Computed values

Q: What does r²SCAN+U give for K2Fe3(P2O7)2·2H2O [P21/c]?
A: The max. atomic-sphere spin moment ms is 3.52 Bohr magnetons, the average spin splitting within 1 eV below the valence band maximum is 0.001 eV, the average spin splitting in the lowest 1 eV of unoccupied states is 0.003 eV and the relative energy of the lowest-lying non-altermagnetic spin structure (lowest altermagnet taken as zero) is 0.0 meV per magnetic atom.

Q: What does HSE06 give for Cs₂CeSe₂Cl₂ [I4/mmm]?
A: The calculated band-gap energy is 0.99 eV.

Q: What does r2SCAN give for YbPt [Pnma]?
A: The magnetic moment per atom is 0.00 μB/atom.

Task: estimate the r2SCAN result for ScCoNiZn [F-43m].
Answer: number of 3d electrons per scandium atom in filled states 2.2, occupied Sc 3d band centre relative to EF -2.06 eV, number of 3d electrons per cobalt atom in filled states 8.0, occupied Co 3d band centre relative to EF -1.57 eV, number of 3d electrons per nickel atom in filled states 8.9 and occupied Ni 3d band centre relative to EF -1.87 eV

Task: estimate the r2SCAN result for Hf₂VAl [P4/mmm].
Answer: V quadrupolar coupling constant CQ (absolute value) 4.05 MHz, position of the highest-frequency peak in the vanadium NQR spectrum 0.868 MHz, principal component of the electric field gradient at the aluminum site -0.83 ×10²¹ V/m², asymmetry parameter of the electric field gradient at Al 0.00, Al quadrupolar coupling constant CQ (absolute value) 2.95 MHz and position of the highest-frequency peak in the aluminum NQR spectrum 0.886 MHz

Q: What does r²SCAN+rVV10 give for Eu₂(C₄O₄)₂(C₂O₄)·4H₂O [P2₁/c]?
A: The stiffness matrix element C46 is -3.9 GPa.

Q: What does r2SCAN give for Mn₃Ir [P4/mmm]?
A: The lightness in the CIE L*a*b* color space is 82, the redness (a*) is 0.00, the yellowness (b*) is 1 and the chroma C* is 1.

Q: What does r2SCAN give for Y₃Zr [P-6m2]?
A: The average net Bader charge per Y atom is 0.38 e and the average net Bader charge per Zr atom is -1.09 e.